Computed values

| formula | space group | system | method | computed minimum direct energy gap [eV] |
|---|---|---|---|---|
| Mo2S3Se | - | sheet, +0.5% biaxial strain in its plane | HSE06@PBE | 2.208 |
| In2GaAlO6 | Cm | +1% biaxial strain in the (001) plane | DFT (LDA) | 1.982 |
| GaAl5P6 | Cm | +1% biaxial strain in the (100) plane | PBE0@PBE | 3.247 |
| ZnSiN2 | P3m1 | +2.4% biaxial strain in the (0001) plane | DFT-PBEsol | 0.426 |